We ran r²SCAN molecular dynamics on one impact of a neutral 5 eV H atom on clean (111)-oriented copper surface (incident along the normal, on a line that passes 0.71 Å from Cu at the top and 1.90 Å from Cu at the top, slab at 0 K, at the moment of the greatest force on the projectile) (remark: one trajectory, not a mean; leaves out the loss to the electrons, which may be larger) and found that its force on the incident particle is 23.0 eV/Å, its internuclear distance between the projectile and the closest Cu atom is 1.01 Å and its projectile depth below the topmost host atom (negative if above) is -0.63 Å.

When an O atom (bonded to 3 Zn at 1.84 to 1.93 Å) in amorphous gallium-zinc oxide (1:5 Ga:Zn) (pristine structure from quench run 2) is calculated with r²SCAN (remark: such values missed their lab check; a learned potential made the glass), the C_Q(¹⁷O) is 4.44 MHz and the asymmetry ηQ of the quadrupole coupling tensor is 0.63.

When the electron-induced heterolytic cleavage CoH2F → CoHF⁺ + H⁻ in the gas phase is calculated with PBE0-D3(BJ)//ωB97X-D3(BJ) (remark: not checked against measurements; a ground state's spin is unsure; a species has a lower, rearranged form), the thermochemical threshold at 0 K is 10.29 eV.

We ran r²SCAN+rVV10 on a free-standing (101) slab of polar orthorhombic (Pca21) Hf0.5Zr0.5O2 with 8 cation layers (polar c axis, layer-by-layer Hf/Zr ordering, coverage of 2 H2O on each face with 1 H⁺ relocated from the positive to the negative face, both per 37 Å²) (remark: not checked against measurements) and found that its vertical distance from cation layer 7 to cation layer 8, counted from the surface with positive bound charge is 1.770 Å.

When Mo(CO)6 adsorbed on a full inhibitor layer of hexanethiol (bound by HexSH + OH* → C6H13S* + H2O; 4.5 per nm²) on amorphous Al2O3 with 7.2 OH/nm² (lateral cell area: 1.11 nm²) is calculated with transition-state theory on HSE06-D3(BJ)//r²SCAN+rVV10 (remark: not checked against measurements; one patch of a glass that a learned potential made; the slab has a lower form; with estimated vibrations), the common logarithm of k_des in s⁻¹ for the molecularly adsorbed species leaving intact at 150 °C is 11.9 and the common logarithm of k_des in s⁻¹ for the molecularly adsorbed species leaving intact at 250 °C is 12.8.

When the reaction HfCp2Me2 → Hf(C5H5)2Me* + Me* (HfCp2Me2 = bis(cyclopentadienyl)dimethylhafnium) on Pt (111), bare (lateral cell area: 1.07 nm²) is calculated with optB88-vdW//r²SCAN+rVV10 (remark: r2SCAN+rVV10 missed its lab check on barriers; a lower path may exist; a lower, reacted state exists; its electronic state is in doubt), the activation energy from the adsorbed state is 0.32 eV.

When polar orthorhombic ZrO2 (space group 29) with a cation-site Ti fraction of 6.25% (epitaxially strained to the (111) plane of the polar phase at -1% biaxial strain, in its own lowest-energy orientation, single Zr30Ti2O64 SQS) is calculated with r²SCAN (remark: not checked against measurements), the calculated band gap Eg (counting any defect levels) is 3.44 eV.

When F at an interstitial site (F_i) in scandium trialuminide in Pm-3m is calculated with PBEsol + defect scattering theory (remark: not checked against measurements), the Δρ0/c in the dilute limit is 12.6 μΩ cm per at.%.

We ran optB88-vdW//rev-vdW-DF2 on an adlayer of atomic H on Rh(211) (1.07 nm² cell) and found that its average formation energy per adsorbed species at 0.9 per square nanometre, relative to H2 in the gas phase is -0.52 eV, its average formation energy per adsorbed species at 5.6 per square nanometre, relative to H2 in the gas phase is -0.52 eV, its average formation energy per adsorbed species at 9.4 per square nanometre, relative to H2 in the gas phase is -0.46 eV, its average formation energy per adsorbed species at 11.2 per square nanometre, relative to H2 in the gas phase is -0.44 eV, its average formation energy per adsorbed species at 13.1 per square nanometre, relative to H2 in the gas phase is -0.43 eV and its average formation energy per adsorbed species at 16.9 per square nanometre, relative to H2 in the gas phase is -0.42 eV.

We ran r²SCAN-D4//ωB97X-D3(BJ) on the gas-phase dissociative electron attachment e⁻ + HfH(NMe2)2 → Hf(NMe2)2 + H⁻ (remark: not checked against measurements) and found that its thermochemical threshold at 0 K is 2.65 eV.

We ran rev-vdW-DF2 on surface-bound AlF on the mixed Al/Ir-terminated (110) plane of IrAl (simulation cell of 1.02 nm² in the surface plane) and found that its φ (coverage 1.0 nm⁻²) is 5.59 eV, its Δq_Bader per adsorbate (mean, negative for electron gain) at 1.0 nm⁻² is 1.13 e, its φ (coverage 3.9 nm⁻²) is 6.48 eV, its Δq_Bader per adsorbate (mean, negative for electron gain) at 3.9 nm⁻² is 1.14 e, its φ (coverage 5.9 nm⁻²) is 4.79 eV and its Δq_Bader per adsorbate (mean, negative for electron gain) at 5.9 nm⁻² is 1.12 e.

When an O atom (bonded to 3 In; 3.97 Å from the defect) at interstitial H (charge -1; as H on metal; nearest metals In at 1.8 Å, In at 2.0 Å, In at 3.1 Å, In at 3.4 Å and In at 3.4 Å) in amorphous In2O3 is calculated with r²SCAN (remark: such values missed their lab check; a learned potential made the glass; usually not the lowest form at this charge; includes a lasting rearrangement of the glass), the C_Q(¹⁷O) is 2.56 MHz and the asymmetry ηQ of the quadrupole coupling tensor is 0.34.

We ran HSE06 on r²SCAN geometries on an O atom (bonded to 1 In and 2 Ga; 3.94 Å from the defect) at interstitial H (charge +1; as a hydroxyl; nearest metals In at 2.7 Å, In at 2.8 Å, In at 2.8 Å, In at 3.0 Å and In at 3.0 Å) in amorphous indium-gallium oxide (3:1 In:Ga) (remark: such values missed their lab check; a learned potential made the glass; includes a lasting rearrangement of the glass) and found that its C_Q(¹⁷O) is 6.22 MHz.

We ran r²SCAN+rVV10 on an N atom (in C8H18N2W; bonded to C and W; one of 2 alike) of the adsorbed product of the step O-H* + O-W(NtBu)2(NMe2)* → (O)2W(NtBu)2* + HNMe2 (earlier: W(NtBu)2(NMe2)2 binds at O-H and loses NMe2 as HNMe2) on amorphous SiO2 with 4.1 OH groups/nm² (areal coverage of 0.69 per square nanometer) (remark: one small patch, and a learned potential made the glass; the surface is metastable, as it has a lower form; the product may have lower forms) and found that its N–C bond length is 1.45 Å, its N–W bond length is 1.75 Å and its perpendicular height above the outermost heavy atom of the adsorbate-free substrate is -0.4 Å.

When an In atom (with a share of the trapped electrons; neighbours O at 2.11, 2.11 and 2.23 Å; nearest metal In at 2.80 Å; 2.76 Å from the defect) at interstitial H (charge -1; as a hydroxyl; nearest metals In at 2.6 Å, In at 2.7 Å, In at 2.8 Å, In at 2.8 Å and Zn at 3.1 Å) in a-In–Ga–Zn–O with cation ratio In:Ga:Zn = 4:2:3 is calculated with r²SCAN (remark: not checked against measurements; a learned potential made the glass; it may ionize in a larger cell; metals trap two of the electrons, and in HSE06 such forms are almost never as stable as charge +1; includes a lasting rearrangement of the glass; without the cell's charged background, about 0.2 eV higher per unit of positive charge; with the core hole its sign may differ), the initial-state contribution to the In 1s binding energy shift from the average over In atoms in the defect-free film is 0.33 eV and the change in the atom's initial-state In 1s binding energy on introducing the defect is -0.07 eV.

We ran r²SCAN-D4//ωB97X-D3(BJ) on the gas-phase dissociative ionization e⁻ + GaEtCl → GaCl⁺ + C2H5 + 2 e⁻ (remark: not checked against measurements) and found that its thermochemical threshold at 0 K is 10.52 eV.

We ran harmonic transition-state theory on optB88-vdW//rev-vdW-DF2 on CH3CH2OH* + N(CH3)2* → HN(CH3)2* + CH3CH2O* on Mo(110) (remark: the same calculation in rev-vdW-DF2 missed its lab check on barriers) and found that its log10 of the forward rate constant in site⁻¹ s⁻¹ at 200 °C and unit coverages is 8.2, its log10 of the forward rate constant in site⁻¹ s⁻¹ at 300 °C and unit coverages is 8.9, its log10 of the forward rate constant in site⁻¹ s⁻¹ at 400 °C and unit coverages is 9.5 and its log10 of the backward rate constant in site⁻¹ s⁻¹ at 300 °C and unit coverages is 1.6.

When the reaction O-H* + Hf(MeCp)2Me(OMe) → O-Hf(MeCp)2(OMe)* + CH4 (Hf(MeCp)2Me(OMe) = methoxo(methyl)bis(methylcyclopentadienyl)hafnium) on OH/NH-covered β-Si3N4(0001), with 6.0 OH nm⁻² and 6.0 NH nm⁻² (lateral cell area: 1.50 nm²) is calculated with HSE06-D3(BJ)//r²SCAN+rVV10 (remark: not checked against measurements; the slab has a lower form), the energy of the adsorbed products relative to the separated reactants is -2.64 eV, the overall energy change of reaction from isolated reactants to isolated products is -2.44 eV, the reaction energy from the separated reactants to the separated products, with the surface annealed is -2.51 eV and the E_des of the gaseous product is 0.20 eV.

When ZrO2:Gd (Pca2₁, 6.25% cation-site substitution, 1.56% of O sites vacant for charge balance) (single-domain (111) epitaxial film at +1% in-plane biaxial strain, single Zr30Gd2O63 SQS, 1 ∥ long axis, 3 ∥ polarization defined relative to the fluorite phase) is calculated with r²SCAN+rVV10 (remark: not checked against measurements), the C44 is 72 GPa, the C55 is 67 GPa and the C66 is 102 GPa.

When a surface Si atom (bonded to 4 Ti and Si, and to In of the adsorbate; level with the adsorbate-free surface's top heavy atom; one of 2 alike) beside intact adsorbed InMe3 on clean (001) face of TiSi2 in the C54 structure (areal coverage of 0.64 per square nanometer) is calculated with PBEsol ΔSCF on r²SCAN+rVV10 geometries (remark: its lab check passed, but had no case like this; the thin slab distorts; the surface is metastable, as it has a lower form; at best metastable, as a reacted form is lower), the binding energy of the Si 2p3/2 photoemission line (zero at the Fermi level, calibrated using one measured line) is 99.38 eV and the XPS chemical shift of Si 2p3/2 from the substrate component is 0.23 eV.

We ran RPBE//r²SCAN+rVV10 on the ligand transfer O* + Hhfac → O-H* + hfac*, which hands hfac to a top Sn atom (originally bonded to 5 O) on (110)-oriented rutile SnO2 with a bare surface (lateral cell area of 1.29 nm²) (remark: not checked against measurements; sensitive to the slab's thickness) and found that its initial-state adsorption energy E_ads (negative values indicate binding) is 0.40 eV and its reaction energy referenced to the separated reactants is -0.92 eV.

We ran r²SCAN with spin–orbit coupling + Boltzmann transport with a constant relaxation time on molybdenum antimonide in Im-3m (r2SCAN-optimized geometry) (remark: the same calculation in r2SCAN missed its lab check on Hall coefficients for a constant mean free path) and found that its 295 K ordinary Hall coeff. (low field, − for electrons, + for holes) is 0.925 ×10⁻¹⁰ m³/C.

When the reaction CH2NH* → CH2N* + H* on Si-terminated IrSi(011) (axes b < a < c) is calculated with harmonic transition-state theory on optB88-vdW//rev-vdW-DF2 (remark: the same calculation in rev-vdW-DF2 missed its lab check on barriers), the log10 k_fwd (s⁻¹) at 200 °C is 4.4, the log10 k_fwd (s⁻¹) at 300 °C is 6.2, the log10 k_fwd (s⁻¹) at 400 °C is 7.4, the log10 of the backward rate constant in site⁻¹ s⁻¹ at 300 °C and unit coverages is 6.7 and the log10 γ at 300 °C, γ = reaction probability per gas-surface collision is 0.0.

When the gas-phase dissociation AlMe2(O2CH) → AlMe(O2CH) + CH3 is calculated with B2GP-PLYP-D3(BJ)//ωB97X-D3(BJ) (remark: not checked against measurements), the bond cleavage energy at 0 K is 3.63 eV.

When acetic acid adsorbed on hydroxylated monoclinic ZrO2(-111), with 4.5 bridging OH per nm² (1.33 nm² cell) is calculated with HSE06-D3(BJ)//r²SCAN+rVV10 (remark: not checked against measurements; includes a rearrangement of the surface), the molecular adsorption energy (negative if bound) is -1.56 eV.

When HfCp(NMe2)3 adsorbed on bare β-Mo2N(001) (non-dissociative adsorption, θ = 0.69 nm⁻²) is calculated with r²SCAN+rVV10 (remark: the surface is metastable, as it has a lower form), the min. d(N–Mo), adsorbate N to surface Mo is 2.25 Å, the largest Hf-N bond length change upon adsorption is 0.219 Å, the largest Hf-C bond length change upon adsorption is 0.110 Å and the largest C-N bond length change upon adsorption is 0.031 Å.

We ran r²SCAN+rVV10 on single Pd atom on free-standing monolayer 1H-WSe2 with a V_WSe6 vacancy complex (one W and its six Se neighbours missing) (adatom at its binding site) (remark: the spin state depends on the k-mesh) and found that its Pd magnetic moment (Hirshfeld) is 0.00 μB and its total magnetization is 0 μB.

We ran HSE06 on an Al-for-La substitution paired with H at an interstitial site (Al_La–H_i) in hexagonal lanthana in P-3m1 (energetically preferred configuration in each charge state) (remark: not checked against measurements) and found that its change in charged-state formation energy at EF = VBM, q = -1, hydrostatic ΔV/V = -1.5% is -17 meV, its change in charged-state formation energy at EF = VBM, q = -1, hydrostatic ΔV/V = +1.5% is -12 meV, its change in defect formation energy at -2% biaxial strain in the (001) plane for charge state -1, with the Fermi level at the VBM is -391 meV, its change in defect formation energy at +2% biaxial strain in the (001) plane for charge state -1, with the Fermi level at the VBM is 143 meV, its change in defect formation energy at -1% strain under uniaxial stress along [100] for charge state -1, most favorable orientation, Fermi level at the VBM is -75 meV and its change in defect formation energy at +1% strain under uniaxial stress along [100] for charge state -1, most favorable orientation, Fermi level at the VBM is -22 meV.

We ran scalar-relativistic Hartree-Fock on a free pair of neutral krypton and cadmium atoms (b = 0 trajectory on the lowest electronic state found, as a function of relative translational energy) (remark: not checked against measurements) and found that its apsis of the collision at 1 eV is 2.702 Å, its apsis of the collision at 3 eV is 2.248 Å, its apsis of the collision at 10 eV is 1.829 Å, its apsis of the collision at 30 eV is 1.498 Å, its apsis of the collision at 100 eV is 1.171 Å and its apsis of the collision at 300 eV is 0.920 Å.

When an O atom (neighbours Zn at 1.96 Å (which has 4 O), In at 2.03 Å (5 O), In at 2.13 Å (5 O); 2.53 Å from the defect) at an O vacancy (charge +2; the missing O was bonded to 4 In; nearest metals In at 2.1 Å, In at 2.3 Å, In at 2.6 Å, In at 2.7 Å and Zn at 3.0 Å) in amorphous indium-zinc oxide (1:1 In:Zn) is calculated with HSE06 ΔSCF on r²SCAN geometries (remark: not checked against measurements; a learned potential made the glass; includes a lasting rearrangement of the glass; without the cell's charged background, about 0.2 eV higher per unit of positive charge), the O 1s core-level binding energy shift relative to the O average in the defect-free film is 0.11 eV.

We ran harmonic transition-state theory on r²SCAN+rVV10//rev-vdW-DF2 on the reaction HI* + O* → OH* + I* on Ru/Si-terminated CsCl-type RuSi(110) (remark: the same calculation in rev-vdW-DF2 missed its lab check on barriers; no saddle was found on the path) and found that its log10 of the forward rate constant in site⁻¹ s⁻¹ at 200 °C and unit coverages is 12.8, its log10 of the forward rate constant in site⁻¹ s⁻¹ at 300 °C and unit coverages is 13.0, its log10 of the forward rate constant in site⁻¹ s⁻¹ at 400 °C and unit coverages is 13.1 and its log10 of the backward rate constant in site⁻¹ s⁻¹ at 300 °C and unit coverages is 3.6.

We ran PBEsol on the band of the antisymmetric Si-H stretch of SiH2 bonded to Si (one mode per cell) at the reacting site after the step Si2H6(g) → Si2H5* + H* (at the two atoms of one dimer (bare Si and bare Si)) on clean Si0.75Ge0.25(001)-2×1 (lateral cell size 2.4 nm²) (remark: not checked against measurements; the product may have lower forms) and found that its IR intensity per cell with the field normal to the surface is 16 km/mol.